Calculated properties

Calculations on an O atom (neighbours Zn at 1.85 Å (which has 3 O), Ga at 1.90 Å (5 O), Ga at 1.95 Å (4 O); 3.53 Å from the defect) at an O vacancy (charge 0; the missing O was bonded to 1 In, 1 Ga and 1 Zn; nearest metals Ga at 1.5 Å, In at 1.9 Å, Zn at 3.0 Å, Zn at 3.4 Å and Zn at 3.7 Å) in low-density a-InGaZnO4 (ρ = 5.24 g/cm³) with r²SCAN ΔSCF (remark: not checked against measurements; a learned potential made the glass) yield a ΔEB(O 1s) with respect to the pristine-film O average of 0.56 eV.
Calculations on the reaction SiMe3(NMe2) → SiMe3* + NMe2* (opening one of the surface's Si-O bonds; SiMe3(NMe2) = (dimethylamino)trimethylsilane) on OCH3-covered SiO2(101) in the α-cristobalite phase with an areal density of 4.9 OCH3/nm² (1.63 nm² supercell) with r²SCAN+rVV10 yield a q_Bader of the reacting O atom at the transition state of -1.68 e and a q_Bader of the reacting N atom at the transition state of -1.48 e.
Calculations on an O atom (bonded to H and O, and to Ti of the surface) of intact adsorbed H2O2 on pristine (001) facet of C54-type TiSi2 (adsorbate coverage of 0.64 per nm²) with PBEsol ΔSCF on r²SCAN+rVV10 geometries (remark: its lab check passed, but had no case like this; the thin slab distorts; the surface is metastable, as it has a lower form; at best metastable, as a reacted form is lower) yield an O 1s BE (vs. EF, one-point calibration to experiment) of 533.14 eV.
With r²SCAN+rVV10, we obtain for 2-atom Sb cluster on H-passivated Si(111) with one H per surface Si atom (energetically preferred flat adsorption geometry) a d_min(Sb-Sb) in the cluster of 2.48 angstrom, a closest contact with a surface H atom of 3.15 angstrom, an overall charge state of the cluster from Bader charge analysis of 0.03 e, a net Hirshfeld spin moment of the cluster of 0.0 μB and a cluster adhesion energy referenced to the unrelaxed gas-phase cluster in its supported shape (positive means bound) of 0.21 eV.
Calculations on an O atom (neighbours Zn at 1.98 Å (which has 5 O), Zn at 2.12 Å (4 O), In at 2.14 Å (6 O), In at 2.23 Å (5 O); 3.48 Å from the defect) at an O vacancy holding one H (charge +1; as H on metal; the missing O was bonded to 2 In and 1 Zn; nearest metals In at 1.8 Å, Zn at 1.9 Å, In at 2.1 Å, In at 3.3 Å and Zn at 3.4 Å) in amorphous In-Ga-Zn oxide (In:Ga:Zn = 3:1:1) with r2SCAN meta-GGA (remark: not checked against measurements; a learned potential made the glass; includes a lasting rearrangement of the glass; without the cell's charged background, about 0.2 eV higher per unit of positive charge; with the core hole its sign may differ) yield an O 1s binding energy shift in the initial-state approximation, relative to the O mean in the pristine film of 0.20 eV and an initial-state contribution to the O 1s binding energy shift, referenced to the same atom with no defect present of 0.38 eV.
Calculations on tetrakis(dimethylamido)molybdenum adsorbed on a full inhibitor layer of acetic acid (bound by AcOH → C2H3O* + O* + ½ H2; 3.9 per nm²) on clean (110) facet of Mo (1.54 nm² supercell) with rev-vdW-DF2//r²SCAN+rVV10 (remark: not checked against measurements; the adsorbed precursor is ionized, so this holds only at about one per cell) yield a molecular adsorption energy, E(surface + molecule) − E(surface) − E(molecule) of -1.07 eV.
With DFT-LDA, we obtain for wz-GaN:Li,Nb with 4.17% Li and 4.17% Nb as percentages of all cation sites (unstressed single-domain crystal, disorder represented by a single Ga44Li2Nb2N48 quasirandom cell) (remark: the same calculation in r2SCAN+rVV10 missed its lab check) a d33 piezoelectric coefficient of 3.5 pm/V, a d31 piezoelectric coefficient of -1.7 pm/V, a d15 piezoelectric coefficient of -3.4 pm/V and a thin-film piezoelectric coefficient d33,f along c, substrate-clamped of 2.54 pm/V.
With r2SCAN meta-GGA, we obtain for C [Fd-3m, cubic] (constant hydrostatic P = 4 GPa, tension ∥ [100], other σij relaxed, σ and ε referenced to the state under P alone) a strain enthalpy at 15% tensile strain of 388.1 meV/atom, a strain enthalpy at 17.5% tensile strain of 516.8 meV/atom, a strain enthalpy at 20% tensile strain of 659.9 meV/atom, a strain enthalpy at 22.5% tensile strain of 815.9 meV/atom, a strain enthalpy at 25% tensile strain of 983.2 meV/atom and a strain enthalpy at 27.5% tensile strain of 1160.4 meV/atom.